Computed values

compound, system, method, remark, mean length of the stretching bonds [Å], Cartesian force constant between the bond's two atoms (along the bond) [eV/Å²]
a-HfO2 surface at a coverage of 6.7 OH/nm², "band of the antisymmetric Hf-O stretch of OH bonded to two Hf (mixed with the bend of OH bonded to two Hf; the higher in wavenumber of 2 such; one mode per cell) at the reacting site before the step O-HfCl3* + H2O → O-HfCl2(OH)* + HCl (earlier: HfCl4 binds at O-H and loses Cl as HCl), 1.2 nm² surface cell", r²SCAN+rVV10, "one small patch, and a learned potential made the glass", 2.086, 7.4